First-principles data

1. BaMg2SbBi (P3m1): PBEsol+D3(BJ) hole effective mass (harmonic mean over directions) 0.200 m0
2. ordered Al0.8Ga0.2N (Immm): SevenNet-0 (machine-learned potential) modulus of rigidity (Hill average) 158.5 GPa, Young's modulus (Voigt–Reuss–Hill average) 398.8 GPa, ν (Hill average) 0.258, polycrystalline longitudinal elastic wave velocity vl 10.04 km/s, shear sound speed (polycrystalline) 5.737 km/s, θD^el 928.6 K
3. ordered AlP0.8As0.2 (R3m): TASK calculated Eg (direct) 3.299 eV
4. CdGaAsS (R3m): PBEsol me* 0.04 m0
5. Hf2MoRu (P4/mmm): vdW-DF-cx ΔHf -0.4 eV per atom
6. CaMgLi (I4mm): r²SCAN ΔHf 0.0 eV per atom
7. 3R-Lu2CCl2, at 3 GPa: rVV10 (remark: without LO-TO splitting) highest optical phonon frequency at Γ 545 cm^-1
8. Co4Si (cobalt silicide) (I4/m): WC net magnetic moment μ 0.9 Bohr magnetons per atom